formula; system; method; remark; QCC C_Q for Zn-67 [MHz]; asymmetry parameter η of the electric field gradient tensor
amorphous InGaZnO4 with a low mass density of 5.53 g cm⁻³; "Zn atom (bonded to 4 O; 3.97 Å from the defect) at an O vacancy (charge 0; the missing O was bonded to 1 In, 2 Ga and 1 Zn; nearest metals Zn at 1.5 Å, Ga at 1.7 Å, Ga at 2.3 Å, In at 2.4 Å and Ga at 3.7 Å)"; DFT-r2SCAN; "such values missed their lab check; a learned potential made the glass"; 24.3; 0.52